SrAu3Zn2 in P6/mmm, Li_Zn, dopant: Li, 25%
functional: PBEsol+D3(BJ)
remark: doubtful
density of states within about 0.4 eV of the Fermi level: 0.363 states/eV per atom

TiMoNi2Al4 in Pmm2
functional: LDA
density of states within about 0.4 eV of the Fermi level: 0.681 states/eV per atom

SrPd3Au2 in P6/mmm, neutral Pd_i, periodic cell with 36 atoms
functional: r2SCAN+SOC
density of states within about 0.4 eV of the Fermi level: 0.558 states/eV per atom

Ru4NiAl3Ge2 in C2/m
functional: r²SCAN
density of states within about 0.4 eV of the Fermi level: 0.201 states/eV per atom
energy of mixing from Ru4NiGe5 and Ru4NiAl5 in the C2/m structure: -76.07 meV/atom

CaMg14Zr in P4/mmm, neutral Zr-on-Mg antisite (site 1 of 5), 32-atom cell
functional: r2SCAN+SOC
density of states within about 0.4 eV of the Fermi level: 0.583 states/eV per atom

CaIn2Ge2 in P-3m1
functional: HSE06
density of states within about 0.4 eV of the Fermi level: 0.092 states/eV per atom

TiMoTe4 in P-3m1, Bi_Te (site 1 of 4), 1 out of 24
functional: r2SCAN-L
density of states within about 0.4 eV of the Fermi level: 0.426 states/eV per atom

TiMoN2 in P-3m1, C_N, 1 out of 18
functional: PBEsol
density of states within about 0.4 eV of the Fermi level: 0.460 states/eV per atom

Nb5B2P in Fmmm, Bi_P, 1 out of 4
functional: r2SCAN+D3(BJ)-ATM+SOC
density of states within about 0.4 eV of the Fermi level: 0.281 states/eV per atom

ordered Zr0.4Ti0.6N in Immm, neutral B_i, periodic cell with 50 atoms
functional: r²SCAN
density of states within about 0.4 eV of the Fermi level: 0.384 states/eV per atom

Cu4Sn3Bi in Pmm2
functional: HSE06
density of states within about 0.4 eV of the Fermi level: 0.322 states/eV per atom

ordered Hf1.5Zr1.5C2N in P-3m1, neutral C_N, periodic cell with 36 atoms
functional: PBEsol
density of states within about 0.4 eV of the Fermi level: 0.184 states/eV per atom

MgZr3N in Pmmm, O_N, 1 out of 6
functional: PBEsol
density of states within about 0.4 eV of the Fermi level: 0.631 states/eV per atom

TiIr5 in Cmmm, neutral V_Ti, periodic cell with 36 atoms
functional: PBEsol
density of states within about 0.4 eV of the Fermi level: 0.874 states/eV per atom

Ti7NbMo2Ni2 in I4mm
functional: HSE06
density of states within about 0.4 eV of the Fermi level: 0.946 states/eV per atom
energy of mixing from Ti4MoNi and Nb4MoNi in the P4/mmm structure: 7.943 meV/atom

Y12Ni6Sn in Im-3, Pd substituting for Ni, 1 in 12
functional: HSE06
density of states within about 0.4 eV of the Fermi level: 0.638 states/eV per atom

La2Zn3GaGe4 in P-4m2
functional: HSE06
density of states within about 0.4 eV of the Fermi level: 0.271 states/eV per atom

A15 V3Ir, Co_Ir, 1 out of 8
functional: r2SCAN+SOC
density of states within about 0.4 eV of the Fermi level: 0.763 states/eV per atom

Fe6AlGe in P-6m2, Ru_Fe (site 1 of 2), 1 out of 18
functional: PBEsol
density of states within about 0.4 eV of the Fermi level: 0.881 states/eV per atom
spin polarisation near the Fermi level: -14.50 %
net spin moment of the cell: 35.57 μB
largest spin moment on one atom: 2.169 μB

RhPd2In4 in I4/mmm, neutral Rh_In, periodic cell with 28 atoms
functional: vdW-DF-C09
density of states within about 0.4 eV of the Fermi level: 0.465 states/eV per atom

Pt3Al in Pm-3m, Si_Pt, dopant: Si, 16.7%
functional: WC
density of states within about 0.4 eV of the Fermi level: 0.410 states/eV per atom

BaGa3Si in I4mm, neutral Ga_Si, periodic cell with 45 atoms
functional: r²SCAN
density of states within about 0.4 eV of the Fermi level: 0.234 states/eV per atom

La2Ni3P4 in P-4m2, neutral V_La, periodic cell with 36 atoms
functional: PBEsol
density of states within about 0.4 eV of the Fermi level: 0.481 states/eV per atom

Sc4BiSe2 in P2_1/m, neutral V_Bi, periodic cell with 28 atoms
functional: r²SCAN
density of states within about 0.4 eV of the Fermi level: 0.714 states/eV per atom